## an interstitial H2 molecule in amorphous In-Ga-Zn oxide (In:Ga:Zn = 1:4:1)
HSE06 (relaxed in HSE06) results
remark: a learned potential made the glass; not checked against measurements
site-to-site standard deviation of the lowest activation energy for a single H2 hop (sites beside voids, charge 0): 0.53 eV
scatter (one standard deviation) among sites beside voids of the lowest single-step reaction barrier from H2 to one H on a metal atom and an OH group in charge state 0: 0.32 eV

## single H2 molecule in an interstitial position in amorphous 1:1 In-Ga oxide
HISS results
remark: a learned potential made the glass; not checked against measurements
scatter (one standard deviation) among sites beside voids of the lowest single-step reaction barrier from H2 to one H on a metal atom and an OH group in charge state 0: 0.21 eV
site-to-site standard deviation of the lowest activation energy for a single H2 hop (sites beside voids, charge 0): 0.45 eV

## single H2 molecule in an interstitial position in amorphous 5:1 Ga-Zn oxide
DD-PBE0 results
remark: a learned potential made the glass; not checked against measurements
scatter (one standard deviation) among sites beside voids of the lowest single-step reaction barrier from H2 to one H on a metal atom and an OH group in charge state 0: 0.21 eV
site-to-site standard deviation of the lowest activation energy for a single H2 hop (sites beside voids, charge 0): 0.47 eV

## an interstitial H2 molecule in amorphous In-Ga-Zn oxide (In:Ga:Zn = 1:1:4)
DD-PBE0 results
remark: a learned potential made the glass; not checked against measurements
scatter (one standard deviation) among sites beside voids of the lowest single-step reaction barrier from H2 to one H on a metal atom and an OH group in charge state 0: 0.19 eV
site-to-site standard deviation of the lowest activation energy for a single H2 hop (sites beside voids, charge 0): 0.25 eV

## an interstitial H2 molecule in amorphous Ga2O3
HSE06 results
remark: a learned potential made the glass; not checked against measurements
scatter (one standard deviation) among sites beside voids of the lowest single-step reaction barrier from H2 to one H on a metal atom and an OH group in charge state 0: 0.34 eV
site-to-site standard deviation of the lowest activation energy for a single H2 hop (sites beside voids, charge 0): 0.22 eV

## interstitial molecular H2 in low-density amorphous InGaZnO4 (ρ = 5.24 g/cm³)
DD-PBE0 results
remark: a learned potential made the glass; not checked against measurements
scatter (one standard deviation) among sites beside voids of the lowest single-step reaction barrier from H2 to one H on a metal atom and an OH group in charge state 0: 0.21 eV
site-to-site standard deviation of the lowest activation energy for a single H2 hop (sites beside voids, charge 0): 0.54 eV

## an interstitial H2 molecule in amorphous In-Ga-Zn oxide (In:Ga:Zn = 2:3:1)
HSE06 results
remark: a learned potential made the glass; not checked against measurements
scatter (one standard deviation) among sites beside voids of the lowest single-step reaction barrier from H2 to one H on a metal atom and an OH group in charge state 0: 0.25 eV
site-to-site standard deviation of the lowest activation energy for a single H2 hop (sites beside voids, charge 0): 0.45 eV

## single H2 molecule in an interstitial position in amorphous 1:2 In-Zn oxide
HSE06 (relaxed in HSE06) results
remark: a learned potential made the glass; not checked against measurements
scatter (one standard deviation) among sites beside voids of the lowest single-step reaction barrier from H2 to one H on a metal atom and an OH group in charge state 0: 0.08 eV
site-to-site standard deviation of the lowest activation energy for a single H2 hop (sites beside voids, charge 0): 0.25 eV

## an interstitial H2 molecule in amorphous In-Ga-Zn oxide (In:Ga:Zn = 4:1:1)
r²SCAN results
remark: a learned potential made the glass; not checked against measurements
scatter (one standard deviation) among sites beside voids of the lowest single-step reaction barrier from H2 to one H on a metal atom and an OH group in charge state 0: 0.20 eV
site-to-site standard deviation of the lowest activation energy for a single H2 hop (sites beside voids, charge 0): 0.61 eV

## H2 as a molecular interstitial in an amorphous In2O3 matrix
DD-PBE0 results
remark: a learned potential made the glass; not checked against measurements
site-to-site standard deviation of the lowest activation energy for a single H2 hop (sites beside voids, charge 0): 0.37 eV
scatter (one standard deviation) among sites beside voids of the lowest single-step reaction barrier from H2 to one H on a metal atom and an OH group in charge state 0: 0.03 eV